| Compound | Space group | Functional | Formation enthalpy [eV atom⁻¹] |
|---|---|---|---|
| Na$_{2}$SbInTe$_{4}$ | P2/m | GGA-PBEsol | -0.5 |